First-principles data

Calculations on La₂AgIn₃ [#156] with DFT (PBEsol) yield a density of states within about 0.2 eV of the Fermi energy of 0.269 states/eV per atom, a G_Hill of 36.09 GPa, a Young's modulus (Voigt–Reuss–Hill average) of 90.47 GPa, an elastic stiffness coefficient c11 of 117.4 GPa, an elastic stiffness coefficient c12 of 54.09 GPa and an elastic stiffness coefficient c13 of 37.85 GPa. With DFT (PBEsol), we obtain for ordered Ta₀.₅Nb₂.₅Ru [#139] an atomic volume of 16.5 A^3/atom. With r2SCAN+rVV10, we obtain for Sr5Se4Te [I4/m] a formation energy per atom of -2.30 eV per atom. Calculations on BaSrAg2Ga6 [Amm2] with r2SCAN meta-GGA yield a formation energy per atom of -0.41 eV per atom. Calculations on TaWN₂ [#174] with r2SCAN meta-GGA (remark: doubtful) yield an e-ph resistivity at 300 K (I ∥ ab) of 165.0 uOhm cm, a c-axis electron-phonon resistivity at 300 K of 67.47 uOhm cm, an electron-phonon coupling strength λ of 1.473 and an electronic mean free path at T = 300 K of 1.386 nm. With SevenNet-0 (machine-learned potential), we obtain for TaMoW2 [Fm-3m] a G_Hill of 32.59 GPa, a Young's modulus (Voigt–Reuss–Hill average) of 93.96 GPa, an elastic stiffness coefficient c11 of 313.8 GPa, an elastic stiffness coefficient c12 of 244.5 GPa, an elastic stiffness coefficient c44 of 31.28 GPa and a polycrystalline Poisson's ratio ν (Hill average) of 0.442. With MACE-MPA-0+D3(BJ) (machine-learned potential), we obtain for LiBGeO₄ [#82] a formation energy per atom of -2.29 eV per atom. With HISS, we obtain for K₃Sc₃Se₂STe₃ [#8] (uniaxially strained by +1.6% along [100], zero transverse strain) a calculated smallest direct gap of 2.738 eV. With mTASK, we obtain for Na₃YP₂O₈ [#12] a calculated smallest direct gap of 7.823 eV. Calculations on Ag₂ScGaSSe₃ [#1] with r2SCAN+D3(BJ)-ATM+SOC yield an atomic volume of 25.0 A^3/atom. With r2SCAN+SOC, we obtain for LaCuGa₆ [#123] (at the lattice parameters of LaAgGa₆) a density of states within about 0.2 eV of the Fermi energy of 0.231 states/eV per atom. Calculations on WP₂ [#36] (under biaxial strain of +1% in the (100) plane) with HSEsol+SOC yield a density of states within about 0.2 eV of the Fermi energy of 0.132 states/eV per atom, an E_strained − E_unstrained of 4.254 meV atom⁻¹ and an average of the two in-plane principal stresses (tension taken as positive) of 4.710 GPa. With r2SCAN meta-GGA, we obtain for NaGeO6I [P312] (-2% biaxial strain in the (0001) plane) a calculated band gap Eg of 3.71 eV. With HSE06 hybrid DFT, we obtain for Y₃ZrSn₂ [#115] (at the lattice parameters of Sc₃ZrSn₂) a calculated band gap Eg of 0.00 eV. Calculations on Mg₃BN₃ [#123] with r2SCAN+rVV10 yield a calculated band gap Eg of 0.58 eV. Calculations on AlBAs2 [P-4m2] (+0.75% biaxial strain in the (001) plane) with PET-MAD-S 1.6 (machine-learned potential) (remark: without LO-TO splitting) yield a highest optical phonon frequency at Γ of 639 cm^-1.